Computed values

At the DFT-r2SCAN level, the point defect P_i in ordered ZnSe0.25S0.75 [P-43m] (an ordered alloy) (remark: this charge state isn't settled) shows a distance between P and its nearest neighbor S in the +1 charge state of 2.15 angstrom.